First-principles data

compound  symmetry  case  theory  remark  result
α-cristobalite SiO2(101) with a single-silanol density of 4.9 nm⁻²  -  band of the torsion of OH bonded to Si (one mode per cell) at the reacting site after the step O-Ru(C5H5)* + H2O + H2O → O-Ru(OH)* + CpH + H2O (earlier: RuCp2 binds at O-H and loses Cp as CpH), 1.6 nm² cell  r²SCAN+rVV10  such values missed their lab check in r2SCAN+rVV10; the product may have lower forms  vibrational frequency in the harmonic approximation 827 cm⁻¹; vibrational wavenumber in the harmonic approximation with hydrogen exchanged for deuterium 594 cm⁻¹
HfZrO4  Pc  C on O's site next to Sr on Hf's site, polar orthorhombic phase, Hf and Zr in alternate (001) planes, charge -1, at a 3-fold site of O, C1 symmetry, local vibrational mode: the 2nd highest of 2, an asymmetric Hf-C-Zr stretch  RPBE at r²SCAN's lattice  its lab check passed, but had no case like this; may lie within the host's longitudinal optical band  vibrational frequency in the harmonic approximation 776 cm⁻¹
hydroxylated α-Al2O3(0001) slab bearing 15.3 bridging OH per square nanometer of surface  -  band of the bend of OH bonded to two Al (the highest in wavenumber of 3 such; one mode per cell) at the reacting site after the step O-H* + O-MoF5* → (O)2MoF4* + HF (earlier: MoF6 binds at O-H and loses F as HF), 1.4 nm² cell  rev-vdW-DF2  such values missed their lab check in r2SCAN+rVV10; the product may have lower forms  vibrational frequency in the harmonic approximation 1045 cm⁻¹
4H-SiC  -  Si–Si complex (Si_C–Si_C), 4H polytype, charge +2, Cs symmetry, local vibrational mode: the highest of 3, in a phonon gap  PBEsol at r²SCAN's lattice  its lab check passed, but had no case like this  vibrational frequency in the harmonic approximation 648 cm⁻¹
β-Si3N4(0001) (NH2: 6.0 nm⁻², NH: 6.0 nm⁻²)  -  band of the N-H stretch of hydrogen-bonded NH2 bonded to Hf and Si (one mode per cell) at the reacting site after the step N-HfCl2(NH2)* + NH3 → N-HfCl(NH2)2* + HCl (earlier: HfCl4 binds at N-H and loses Cl as HCl, then NH3 replaces the grafted group's Cl with NH2, releasing HCl), 1.5 nm² cell  GGA-PBEsol  such values missed their lab check in r2SCAN+rVV10; the product may have lower forms  vibrational frequency in the harmonic approximation 2963 cm⁻¹
AlN(10-10) fully covered with Al–OH and N–H groups (one adsorbate per top-layer Al or N)  -  band of the bend of OH bonded to Al and Hf (the lower in wavenumber of 2 such; one mode per cell) at the reacting site after the step O-H* + HfCl4 → O-HfCl3* + HCl, 0.9 nm² cell  r²SCAN+rVV10  the product may have lower forms; less sure, as it couples to atoms that were held  vibrational frequency in the harmonic approximation 644 cm⁻¹; vibrational wavenumber in the harmonic approximation with hydrogen exchanged for deuterium 469 cm⁻¹
hydroxylated monoclinic HfO2(-111), with 2.3 terminal OH and 2.3 bridging OH per nm²  -  band of the Hf-O stretch of OH bonded to Al and Hf (one mode per cell) at the reacting site after the step O-H* + AlEt3 → O-AlEt2* + C2H6, 1.3 nm² cell  rev-vdW-DF2  such values missed their lab check in r2SCAN+rVV10; the product may have lower forms  vibrational frequency in the harmonic approximation 418 cm⁻¹
amorphous InGaZnO4 with a surface OH density of 6.9 nm⁻²  -  band of the O-H stretch of OH bonded to two Zn (one mode per cell) at the reacting site before the step O-H* + AlMe3 → O-AlMe2* + CH4, 1.2 nm² cell  GGA-PBEsol  such values missed their lab check in r2SCAN+rVV10; one small patch, and a learned potential made the glass  vibrational frequency in the harmonic approximation 3642 cm⁻¹
clean Si(001)-2×1  -  band of the Ge-Si stretch of SiH2 bonded to Cl and Ge (mixed with the motion of the slab's own bonds; one mode per cell) at the reacting site after the step SiH3Cl(g) → SiH2Cl* + H* (at the two atoms of one dimer (bare Si and bare Ge)), 2.4 nm² cell  GGA-PBEsol  the product may have lower forms  vibrational frequency in the harmonic approximation 348 cm⁻¹
zinc-blende GaAs  F-43m  Si–vacancy complex (Si_As–V_As), charge 0, C1 symmetry, local vibrational mode: the 3rd highest of 3, mainly a stretch of Ga-Si  RPBE at r²SCAN's lattice  -  harmonic frequency calculated in the 64-atom host supercell with one k-point 349 cm⁻¹
bare Mo(110)  -  band of the N-C stretch of CH3 bonded to N (one mode per cell) at the reacting site after the step NMe2* → NMe* + CH3* (earlier: NMe2 is adsorbed alone), 1.1 nm² cell  GGA-PBEsol  such values missed their lab check in r2SCAN+rVV10; the product may have lower forms  vibrational frequency in the harmonic approximation 1082 cm⁻¹
bare GaN(10-10)  -  gain peak (mostly the rock of CH3 bonded to N; the 4th highest in wavenumber of 4 such) in the infrared difference spectrum (after less before, reacting groups only, field normal to the surface, 20 cm-1 line width) of the step Hf(NMe2)4 → Hf(NMe2)3* + NMe2*, 1.0 nm² cell  r²SCAN+rVV10  the product may have lower forms  vibrational frequency in the harmonic approximation 1072 cm⁻¹
cubic Y2O3  Ia-3  Si on Y's site next to a vacancy of O, charge +1, C1 symmetry, local vibrational mode: the 3rd highest of 3, mainly a stretch of O-Si  PBEsol at r²SCAN's lattice  its lab check passed, but had no case like this; may lie within the host's longitudinal optical band  vibrational frequency in the harmonic approximation 627 cm⁻¹
cassiterite (SnO2)  -  N–Zn complex (N_O–Zn_Sn), charge +3, C1 symmetry, local vibrational mode: the 2nd highest of 3, an asymmetric O-N-O stretch  RPBE at r²SCAN's lattice  its lab check passed, but had no case like this  vibrational frequency in the harmonic approximation 1124 cm⁻¹
clean germanium (100) surface with p(2×2) dimer buckling  -  band of the antisymmetric N-C stretch of CH3 bonded to N (one mode per cell) at the reacting site after the step SiMe3(NMe2) → SiMe3* + NMe2*, 1.3 nm² cell  r²SCAN+rVV10  the product may have lower forms  vibrational frequency in the harmonic approximation 1180 cm⁻¹; vibrational wavenumber in the harmonic approximation with hydrogen exchanged for deuterium 1171 cm⁻¹
hexagonal La2O3  -  Al–Y complex (Al_La–Y_La), charge 0, C1 but nearly Cs symmetry, local vibrational mode: the highest of 4, mainly a stretch of O-Al  RPBE at r²SCAN's lattice  its lab check passed, but had no case like this  vibrational frequency in the harmonic approximation 671 cm⁻¹